Simulation summary

rhombohedral AgBe2AlO4 (R-3m, rhombohedral) by HSE06 -> computed Eg (direct) 4.00 eV, computed electronic band gap Eg with SOC included 3.47 eV, crystal density 5.10 g/cm³, energy relative to competing phases 24 meV/atom
(010)-oriented monoclinic Na2ZnSnO4 surface (Pc, monoclinic) by r2SCAN -> surface formation energy 0.6 J/m2
(211)-oriented beta-hafnium metal surface by r2SCAN -> E_vac − EF 3.7 eV [lab value: Hf (β, Im-3m): work function 3.53 eV]
rhombohedral Ca2MgZnAs2Se (R3m, rhombohedral) by r2SCAN -> crystal density 4.08 g/cm³, energy relative to competing phases 0 meV/atom, cohesive energy 3.59 eV/atom
Ca4V2O9 (P-1) by r2SCAN+U -> bulk elastic modulus 64 GPa
Ag2BeSnS4 (I-42m), (213) surface by r2SCAN (remark: may be polar) -> surface formation energy 0.5 J/m2
tetragonal SrCu2O2 (I4_1/amd, tetragonal) by r2SCAN+rVV10 -> rigidity modulus 30 GPa, Young's modulus E 82 GPa
RbCa2Th2Ti4VO16 (C2/c) by r2SCAN -> crystal density 5.64 g/cm³, energy relative to competing phases 45 meV/atom, cohesive energy 6.70 eV/atom